DFT results

r2SCAN+rVV10 gives SiBr4 on clean Si(100)-p(2×2) with buckled dimers (coverage 0.85 per nm², intact) (remark: at best metastable, as a reacted form is lower in r2SCAN+rVV10) a d_min(Br_ads-Si_surf) of 2.99 angstrom and a largest Δr(Br–Si) upon adsorption of 0.037 angstrom.

r2SCAN+rVV10 gives the polar o-phase of Hf0.5Zr0.5O2 (Pca2_1) with Ge substituting 3.12% of the cations and 3.12% of the O sites left vacant without charge compensation (stress-free, one quasi-random Zr16Hf15GeO62 cell, uniform polarization reversal through the tetragonal structure) (remark: this method missed its lab check; real films switch at far lower fields) an Ec (intrinsic, max. path slope, forward) of 11.3 MV/cm and an ideal coercive field from the steepest point of the switching energy profile, backward of 6.4 MV/cm.

RPBE//rev-vdW-DF2 gives the Ir(CH3C(CH2)CH3)(CO)3 adsorbate on the (Al,Ir)-terminated IrAl(110) slab (remark: the same calculation in rev-vdW-DF2 missed its lab check) a ΔEf [Ir(s), CH4(g), H2O(g), H2(g) reference] of 8.79 eV.

PBEsol on HSE06 geometries gives an iron substitutional on tin (FeSn) in rutile SnO2 (charge +1, spin 3/2, about D2h symmetry) (remark: the ground state is unsure) an integrated spin density summed over all Fe sites of 2.38 electrons, an integrated spin density summed over all O sites of 0.59 electrons and an integrated spin density summed over all Sn sites of 0.03 electrons.

r2SCAN+rVV10 predicts that the reaction C11H19O2* + H2O → Hthd + OH* at a full inhibitor layer of 2,2,6,6-tetramethyl-3,5-heptanedione (enol) (bound by Hthd + OH* → C11H19O2* + H2O; 1.4 per nm²) on amorphous SiO2 surface bearing 4.1 OH groups per nm² (1.45 nm² cell) (remark: this method missed its lab check on layers' densities and losses; one patch of a glass that a learned potential made; the reference surface relaxed to a lower form; the slab has a lower form) has a surface reaction barrier starting from the adsorbed state of 1.23 eV, a ΔETS (vs. separated reactants) of 0.72 eV, an E(adsorbed products) − E(separated reactants) of -0.35 eV, a ΔEr for non-interacting reactants going to non-interacting products of 0.34 eV and a desorption energy of the gaseous by-product of 0.69 eV.

optB88-vdW//rev-vdW-DF2 predicts that SiCl4* dissociation to SiCl3* + Cl* at the (111) surface of molybdenum (remark: the same calculation in rev-vdW-DF2 missed its lab check; it probably has a faster way to split; no saddle, as the path falls straight to the products; a reactant or product has no intact minimum; further bonds break past the saddle) has an apparent barrier along the proposed path, referenced to the gas-phase reactant of -2.87 eV.

HSE06 on r2SCAN geometries gives an O atom (bonded to 2 In, 1 Ga and 1 Zn at 1.90 to 2.41 Å) in amorphous multicomponent oxide with In, Ga and Zn cations in a mole ratio of 2:1:1 (defect-free, quenched sample 2) (remark: such values missed their lab check; a learned potential made the glass) a ¹⁷O QCC (C_Q) of 3.14 MHz.

r2SCAN on HSE06 geometries gives a silicon substitutional on gallium adjacent to an indium-site vacancy (SiGa–VIn) in ZnGaInO4 (No. 10) (Ga and Zn ordered in rows, charge -1, spin 1/2, on the In site with 6 O at a mean 2.19 Å, about C1 symmetry, nucleus: In with 6 O at 2.09 to 2.26 Å, 2.24 Å from the atom with the most spin) a CQ(¹¹⁵In) of 139 MHz and a Voronoi spin population of the atom of -0.006 electrons.

r2SCAN+rVV10 on rescaled r2SCAN geometries gives interstitial N in RuAl (Pm-3m) (most stable site, N next to 2 Al and 4 Ru, N taken from NH3 with release of H2) (remark: not checked against measurements) a solution energy E_sol excluding zero-point energy of 1.32 eV and a ΔE_sol (with r2SCAN ZPE correction) of 0.91 eV.

scalar-relativistic r2SCAN gives a pair of neutral Ti and Ir atoms in vacuum (lowest electronic state found, head-on collision, by centre-of-mass energy) (remark: not checked against measurements; r2SCAN's free Ti atom has a configuration that isn't the lowest in CCSD(T); lacks spin-orbit coupling, which matters here) a minimum approach distance at an energy of 1 eV of 1.546 angstrom, a minimum approach distance at an energy of 3 eV of 1.507 angstrom, a minimum approach distance at an energy of 10 eV of 1.409 angstrom, a minimum approach distance at an energy of 30 eV of 1.263 angstrom and a minimum approach distance at an energy of 100 eV of 1.052 angstrom.

ωB97M-V//r2SCAN+rVV10 gives AlMe3 adsorbed on AlN(0001), with OH on three in four of the top Al atoms and H2O on the rest (coverage 1.00 per nm², intact) (remark: not checked against measurements; the slab has an unscreened polarization field; counts from the monomer, though the vapour can be largely dimers; the surface is metastable, as it has a lower form) an adsorption energy (negative if bound) of -1.30 eV.

rev-vdW-DF2 on r2SCAN+rVV10 geometries gives the reaction Si-O + NH3 → Si-NH2 + H-O of one molecule with one Si-O bond in a-Al2SiO5 (at one 1.6 Å bond picked for a low product, with the attacked Si bonded to 4 O, and the leaving O to 1 Si and 1 Al at an angle of 156° to the bond) (remark: barely checked against measurements; a learned potential made the glass; other bonds change too; probably about 0.2 eV too low, to judge by coupled cluster on molecules; the search is unsure in glasses with a metal; the highest of 3 saddles; a higher saddle may lie on the way) an energy of the activated complex relative to the free gas and the bare glass of 0.96 eV.

rev-vdW-DF2//r2SCAN+rVV10 gives the reaction [C2H3O2]* + Ru(tmm)(CO)3 → [C2H3O2]Ru(tmm)(CO)2* + CO (Ru(tmm)(CO)3 = tricarbonyl(trimethylenemethane)ruthenium) at a full inhibitor layer of acetic acid (bound by AcOH → C2H3O2* + ½ H2; 6.8 per nm²), less one molecule per cell, on bare Co(0001) (1.47 nm² cell) (remark: not checked against measurements; from a constrained structure, not a true saddle; the true top may be higher) a ΔETS (vs. separated reactants) of 1.38 eV and a surface reaction barrier starting from the adsorbed state of 1.98 eV.

hybrid DFT (HSE06) predicts that a Si atom (bonded to 4 O at 1.57 to 1.83 Å; 3.2 Å from the defect's centre; 1.8 Å into the amorphous SiO2 from the interface) at an O vacancy (charge +2; 0.5 Å into the monoclinic HfO2 from the interface) in a stack of m-HfO2(001) on a-SiO2 (remark: one small model of the interface; atoms move off their sites) has a q_IAO(Si) in the ground state of 1.78 e.

harmonic transition-state theory on rev-vdW-DF2 gives cyclo[C(CH2CH3)CHCH(O)CHCH]* + O* → cyclo[C(CHCH3)CHCH(O)CHCH]* + OH* on Ru(10-11) (remark: this method missed its lab check on barriers) a 200 °C forward rate constant per site at unit coverages, log10(k/s⁻¹) of 0.7, a 300 °C forward rate constant per site at unit coverages, log10(k/s⁻¹) of 2.8, a 400 °C forward rate constant per site at unit coverages, log10(k/s⁻¹) of 4.3 and a 300 °C reverse rate constant per site at unit coverages, log10(k/s⁻¹) of 2.6.

rev-vdW-DF2//r2SCAN+rVV10 predicts that the reaction Mo(CO)6 → Mo(CO)5* + CO at a full inhibitor layer of ethanol (bound by EtOH + OH* → C2H5O* + H2O; 5.4 per nm²) on amorphous Al2O3 surface bearing 7.2 OH groups per nm² (1.11 nm² cell) (remark: not checked against measurements; a surface atom is drawn up, over an unknown barrier; one patch of a glass that a learned potential made; the slab has a lower form) has an E(adsorbed products) − E(separated reactants) of 2.00 eV and a ΔEr for non-interacting reactants going to non-interacting products of 2.06 eV.

HSE06 on r2SCAN geometries gives an O atom (neighbours Ga at 1.84 Å (which has 3 O), Ga at 1.88 Å (4 O), In at 2.20 Å (5 O); 2.05 Å from the defect) at an O vacancy (charge +1; the missing O was bonded to 1 In and 2 Ga; nearest metals Ga at 1.5 Å, Ga at 2.0 Å, In at 2.5 Å, Ga at 3.3 Å and Ga at 3.6 Å) in In-Ga-O in the amorphous phase (In:Ga at. ratio 1:5) (remark: not checked against measurements; a learned potential made the glass; this form is never the stable one in HSE06) a ¹⁷O Fermi contact term of -59.1 MHz, a principal ¹⁷O hyperfine coupling constant of smallest magnitude of -43.7 MHz, an oxygen-17 principal hyperfine parameter A of intermediate magnitude of -44.7 MHz and a principal value of A(¹⁷O) with the largest magnitude of -88.9 MHz.

PBE0-D3(BJ)//ωB97X-D3(BJ) gives the reactant complex of the gas-phase reaction HfCp2Cl2 + C6H5OH → Hf(OC6H5)Cp2Cl + HCl (singlet; second reactant: a molecular model of a phenolic hydroxyl; surface modeled: an oxidised carbon mask, or a resist) (remark: not checked against measurements) a H − H(separated reactants) at 298 K of -35.3 kJ/mol.

r2SCAN+rVV10 on rescaled rev-vdW-DF2 geometries gives N substituting for one Ni atom at a depth of 5.0 Å in Ni/Si-terminated NiSi(010) (axes b < a < c, N relaxes off the site) (remark: the same calculation in rev-vdW-DF2 missed its lab check on pure metals) a formation energy of substitutional N on the Ni site relative to NH3(g) − 3/2 H2(g) and ferromagnetic Ni(s) of 2.93 eV.

ωB97M-V//PBE0-D3(BJ) gives the gas-phase reaction Pb(NMe2)2 → PbH(NMe2) + MeN=CH2 (remark: not checked against measurements) a one-step enthalpic barrier at 298 K of 126.4 kJ/mol, a single-step Gibbs free energy barrier at 298 K and 1 bar of 125 kJ/mol, a single-step Gibbs free energy barrier at 500 K and 1 bar of 125 kJ/mol and a single-step Gibbs free energy barrier at 700 K and 1 bar of 124 kJ/mol.

DFT (r2SCAN) predicts that an In atom (with a share of the trapped electrons; neighbours O at 2.10, 2.19, 2.29 and 2.38 Å; nearest metal Ga at 3.05 Å; 4.1 Å from the defect) at interstitial H (charge -1; as a hydroxyl; nearest metals Zn at 2.3 Å, Ga at 2.4 Å, In at 2.6 Å, In at 2.6 Å and In at 2.9 Å) in amorphous In-Ga-Zn oxide (In:Ga:Zn = 10:1:1) (remark: such values missed their lab check, which had only other elements; a learned potential made the glass; it may ionize in a larger cell; metals trap two of the electrons, and in HSE06 such forms are almost never as stable as charge +1; includes a lasting rearrangement of the glass; the sign means little, as η is near 1) has a ¹¹⁵In quadrupole coupling C_Q (eQV_zz/h) of 317 MHz and an asymmetry parameter of the nuclear quadrupole interaction of 0.86.

ωB97M-V without VV10//ωB97X-D3(BJ) gives gaseous MgCl(NMe2) (name: chloro(dimethylamido)magnesium) a dipole moment of 1.86 D.

ωB97X-D3(BJ) gives gaseous Ir(NH2NH)(CO)2 a dipole moment of 4.49 D.

DFT (r2SCAN) gives PdMgCa (No. 62) (r2SCAN structure, axes b < a < c) a ballistic conductance per unit area across the (001) plane of 0.416 ×10¹⁵ S/m², a ballistic conductance per unit area across the (100) plane of 0.436 ×10¹⁵ S/m², a ballistic conductance per unit area across the (010) plane of 0.457 ×10¹⁵ S/m², a ballistic conductance per unit area across the (110) plane of 0.490 ×10¹⁵ S/m², a ballistic conductance per unit area across the (101) plane of 0.426 ×10¹⁵ S/m² and a ballistic conductance per unit area across the (011) plane of 0.469 ×10¹⁵ S/m².